Calculated properties

We ran ωB97M-V//ωB97X-D3(BJ) on the gas-phase dissociative electron attachment e⁻ + SiHMe2Cl → SiMe2Cl + H⁻ (remark: not checked against measurements) and found that its thermochemical threshold energy at 0 K is 3.25 eV.
We ran r²SCAN ΔSCF on a Ti atom (bonded to 1 H at 1.78 Å and 6 N at 2.05 to 2.18 Å; bonded to the added H; 2.2 Å into the electrode from the electrode's outer plane) at interstitial H (3.2 Å into the electrode from the electrode's outer plane) in a stack of amorphous HfO2 between TiN(001) electrodes with 5.2 more O per nm² (remark: atoms' shifts narrowly missed their lab check; one small model of the interface; the stack has a lower, rebuilt form) and found that its core-level Ti 2p binding-energy shift (relative to the same atom without the defect) is -0.06 eV.
When single Cu atom on freestanding pristine monolayer 1T-ZrS2 (adsorption site, 48-atom periodic sheet) is calculated with r²SCAN+rVV10 (remark: the spin state depends on the k-mesh), the highest filled level relative to the vacuum (on the atom's side) is -5.26 eV and the lowest empty level relative to the vacuum (on the atom's side) is -5.13 eV.
We ran PBE0-D3(BJ)/SMD//B3LYP-D4 on aqueous-phase P–F bond scission of [PH(O)2-F]⁻ by OH⁻ (3 extra explicit H2O, [etchant] = 1 M, direct route, no adduct) (remark: this method missed its lab check; continuum solvation is poor at so high a charge) and found that its Gibbs energy of the reactant complex relative to the separated reactants (25 °C) is 29.9 kJ/mol, its Gibbs energy of the transition state relative to the separated reactants (P-O forms and P-F breaks, 25 °C) is 85.5 kJ/mol and its Gibbs energy of the product complex relative to the separated reactants (25 °C) is -40.7 kJ/mol.
When the reaction Ru(PhEt)(Et-chd) → RuC8H12* + C8H10* (Ru(PhEt)(Et-chd) = (1-ethyl-1,4-cyclohexadiene)(ethylbenzene)ruthenium) on OH-terminated amorphous Ta2O5 (4.7 OH nm⁻²) (10 Pa gas pressure, 1.27 nm² cell) is calculated with transition-state theory on r²SCAN+rVV10 (remark: this method missed its lab check on sticking probabilities; a lower path may exist; crowded by its periodic images; one patch of a glass that a learned potential made; the saddle may be that of another motion; the slab has a lower form; with estimated vibrations), the log10 of the prefactor of the reaction from the adsorbed state in s⁻¹ (250 °C) is 11.7 and the log10 of the rate constant of the reaction from the adsorbed state in s⁻¹ (250 °C) is -5.4.
We ran transition-state theory with Eckart tunneling on ωB97M-V//ωB97X-D3(BJ) on the gas-phase reaction Al(CH3)3 + cyclo[CH2SiH2CH2SiH2] → Al(CH2SiH2CH2SiH2CH3)(CH3)2 (second reactant: a molecular model of a carbosilane ring of two Si; surface modeled: a low-k organosilicate) (remark: not checked against measurements) and found that its log10 of the rate constant in cm³ molecule⁻¹ s⁻¹ (100 °C, high-pressure limit) is -28.5, its log10 of the rate constant in cm³ molecule⁻¹ s⁻¹ (200 °C, high-pressure limit) is -25.7, its log10 of the rate constant in cm³ molecule⁻¹ s⁻¹ (300 °C, high-pressure limit) is -23.8 and its log10 of the rate constant in cm³ molecule⁻¹ s⁻¹ (400 °C, high-pressure limit) is -22.5.
We ran PBEsol on r²SCAN+rVV10 geometries on Ba in place of Al at the 180° domain wall on (10-10) in wurtzite AlN (the zigzag inversion boundary IDB*, charge -1, one defect per 93 Å² of wall, wall moving held flat) (remark: not checked against measurements; uncorrected for its images' field, which can attract the wall) and found that its barrier for the wall to step through the defect (easier direction) is 3.543 eV, its barrier for the wall to step through the defect (harder direction) is 3.670 eV, its highest overall climb for the wall to pass the defect (easier direction) is 3.769 eV and its highest overall climb for the wall to pass the defect (harder direction) is 3.862 eV.
When a surface Ga atom (bonded to 3 N, and to O of the adsorbate; level with the adsorbate-free surface's top heavy atom) beside intact adsorbed EtOH on clean GaN(10-10) slab (coverage = 1.01/nm2) is calculated with HSE06 ΔSCF on r²SCAN+rVV10 geometries (remark: its lab check passed, but had no case like this; at best metastable, as a reacted form is lower), the core-level Ga 2p3/2 binding-energy shift (relative to the substrate's own line) is 0.33 eV.
When an O atom (bonded to 1 In, 1 Ga and 2 Zn; 2.41 Å from the defect) at interstitial H (charge -1; as H on metal; nearest metals Ga at 1.7 Å, In at 1.9 Å, Zn at 2.2 Å, Ga at 3.0 Å and In at 3.4 Å) in amorphous InGaZnO_x (In/Ga/Zn molar ratio 3/1/2) is calculated with DFT (r2SCAN) (remark: such values missed their lab check; a learned potential made the glass; the structure isn't a minimum in HSE06; usually not the lowest form at this charge; the sign means little, as η is near 1), the quadrupole coupling C_Q of ¹⁷O is -2.29 MHz and the field-gradient asymmetry η is 0.97.
We ran optB88-vdW//rev-vdW-DF2 on CHOH adsorbed on a (0001) ruthenium surface already carrying 1.9 ethylcyclopentadienyl ligands per square nanometer (in-plane cell area 1.59 nm²) (remark: the same calculation in rev-vdW-DF2 missed its lab check on clean surfaces; an adsorbed state may be short-lived; the clean surface's cell may differ in width) and found that its change in adsorption energy from the clean surface (positive if weaker) is 0.09 eV.
We ran PBE0-D3(BJ)//ωB97X-D3(BJ) on the gas-phase dissociation BCl2(Me-amd) → BCl(Me-amd) + Cl (Me-amd: N,N'-dimethylacetamidinato) (remark: not checked against measurements) and found that its bond dissociation energy at 0 K is 4.39 eV.
When an O atom (bonded to 1 In, 1 Ga and 1 Zn; 2.91 Å from the defect) at interstitial H (charge -1; as a hydroxyl; nearest metals Zn at 2.4 Å, In at 2.5 Å, Zn at 2.5 Å, Zn at 2.9 Å and Ga at 3.1 Å) in underdense amorphous InGaZnO4 of density 4.75 g/cm³ is calculated with LAK on r²SCAN geometries (remark: such values missed their lab check; a learned potential made the glass; metals trap two of the electrons, and in HSE06 such forms are almost never as stable as charge +1), the quadrupole coupling C_Q of ¹⁷O is -4.16 MHz.